Calculated properties

Crystal  Symmetry  System  Functional  Remark  Result
Ge-Ce co-doped m-Hf₀.₅Zr₀.₅O₂ (P21/c), 6.25 cat% Ge and 6.25 cat% Ce  -  σ = 0, single SQS configuration, Hf₁₄Zr₁₄Ge₂Ce₂O₆₄  PBEsol  -  mean static dielectric constant at fixed strain 20.7; ε_min^S (static, smallest principal value) 17.8; second-largest principal static permittivity at constant strain 20.7; largest principal static dielectric constant at fixed strain 23.5
Al₃Sc  #221  Cu3Au-type (L1_2) structure, compressive loading along [100], other stress components fully relaxed  r2SCAN  -  strain energy at 0.8% compressive strain 0.7 meV/atom; strain energy at 2% compressive strain 4.2 meV/atom; strain energy at 4% compressive strain 16.9 meV/atom; strain energy at 6% compressive strain 38.1 meV/atom; strain energy at 8% compressive strain 67.4 meV/atom; strain energy at 10% compressive strain 104.5 meV/atom
O_i near the SiO₂/GaN(11̄00) interface  -  0.6 Å into the amorphous SiO2 from interface 1, bonded to 2 Si at charge 0  HISS  one site in one model; shallow levels aren't counted; the defect moves or rebonds away from this site  stable charge state for EF from EV to EC in GaN 0.00 e
clean GaAs(110) surface under +1.5% in-plane strain  -  reaction AsH3(g) → AsH2* + H* (dissociative adsorption; AsH2 goes to the Ga atom and H to the As atom) at two bonded surface atoms (bare Ga and bare As), in-plane supercell area 1.39 nm²  ωB97M-V//r2SCAN+rVV10  not checked against measurements  E_ads before reaction (negative = bound) -0.67 eV; overall reaction energy, from the separated reactants to the product -0.78 eV
m-HfO₂  -  zirconium at the hafnium position next to an oxygen vacancy defect, charge -1, spin 1/2, on the O site with 4 Hf at a mean 2.20 Å, about C1 symmetry, nucleus: Zr with 6 O at 2.12 to 2.28 Å, part of the defect and with the most spin  DD-PBE0 on HSE06 geometries  -  spin density integrated over the atom's Voronoi cell 0.408 electrons
hydrogenated amorphous SiC with 42 atomic percent hydrogen (simulated as Si₄₀C₄₄H₆₀)  -  reaction Si-CH3 + CH3OH → Si-OCH3 + CH4 of one molecule with one Si-CH3 bond, at one 1.87 Å bond picked for a low transition state, with the attacked Si bonded to 1 H and 3 C, and the leaving C to 3 H and 1 Si at angles of 107°, 112° and 114° to the bond, with the molecule beside it, before it reacts  r2SCAN+rVV10  the glass is a bond-switching model  Si–C distance (attacked atom to leaving atom) 1.86 Å; distance between the attacked Si and the O of the molecule 3.73 Å; O(molecule)–H(transferred) distance 0.97 Å; distance of the transferred hydrogen atom from the leaving carbon atom 3.31 Å
corundum (Al₂O₃)  -  silver at the aluminum position, net spin moment: 0 μB for charge +2, 1 μB for charge +1  HISS  -  mass-weighted displacement ΔQ between charge states +2 and +1 1.29 amu^½ Å; largest atomic displacement between the +2 and +1 charge states 0.14 Å
ordered In₀.₇₅Al₀.₂₅As  #215  lead at the indium position, ordered alloy, elemental reference states for all atomic chemical potentials  HSE06  not checked against measurements  formation energy for EF in the middle of the band gap 1.02 eV; equilibrium charge state for a mid-gap Fermi level 1 e; formation energy (charge +1, Fermi level at VBM) 0.51 eV
Re substituting for Ni in amorphous Ni₅₅W₄₅  -  mean value over the sites sampled  r2SCAN  a learned potential made the glass  net atomic charge of Re from Bader analysis -0.33 e; Bader volume of Re 15.8 Å3; on-site magnetic moment of Re 0 μB; separation of the rhenium atom from its closest neighbor 2.43 Å
amorphous In-Ga-Zn oxide (In:Ga:Zn = 2:3:1)  -  O atom (bonded to 2 In and 1 Ga; 2.79 Å from the defect) at an O vacancy holding one H (charge -1; as H on metal; the missing O was bonded to 1 In, 1 Ga and 2 Zn; nearest metals Zn at 1.8 Å, Zn at 1.9 Å, Ga at 2.1 Å, In at 2.4 Å and In at 3.4 Å)  r2SCAN  not checked against measurements; a learned potential made the glass; metals trap two of the electrons, and in HSE06 such forms are almost never as stable as charge +1; without the cell's charged background, about 0.2 eV higher per unit of positive charge; with the core hole its sign may differ  O 1s binding energy shift in the initial-state approximation, relative to the O mean in the pristine film -0.51 eV; O 1s binding energy shift without final-state effects, relative to the same atom in the absence of the defect -0.13 eV
ordered Hf₀.₅Zr₀.₅O₂  #7  rhodium at the hafnium position, polar orthorhombic phase, Hf and Zr in alternate (001) planes, charge 0, spin 1/2, about C1 symmetry, nucleus: Zr with 7 O at 2.06 to 2.29 Å, 3.62 Å from the atom with the most spin  DD-PBE0 on HSE06 geometries  -  spin density integrated over the atom's Voronoi cell 0.007 electrons
N_S-doped HfS₂ (P-3m1) at 2.08% site fraction, 6.2×10²⁰ N/cm³  -  bulk layered material, ordered neutral dopants, lattice constants fixed at pristine r2SCAN+rVV10 values, SOC neglected  r2SCAN on r2SCAN+rVV10 geometries  the same calculation in HSE06 missed its lab check  c-axis optical mass m*_opt (undoped host, rigid bands, same hole concentration) 0.402 m_e; m*_opt ⊥ c (rigid-band model of the undoped host at the same hole density) 1.87 m_e